Simulation summary

According to r2SCAN+U, CdFeF4 (space group P21/c) has a net magnetization of 0.00 μ_B/atom.
According to DD-r2SCANH with spin-orbit coupling, HgRe2O8 (space group P-3) has a DD-r2SCANH minimum direct gap minus fundamental gap of 0.13 eV.
At the r2SCAN+rVV10 level, YNBr (space group No. 12) shows a net magnetization of 0.00 μ_B/atom.
At the r2SCAN+rVV10 level, rutile platinic oxide shows a density ρ of 11.64 g/cc, a decomposition energy (negative if stable) of 41 meV/atom, a cohesive energy per atom of 4.57 eV per atom and a total density of states (TDOS) at EF of 0.26 per eV per atom. As measured, PtO2 (P-3m1) has a density of 10.2 g/cm³.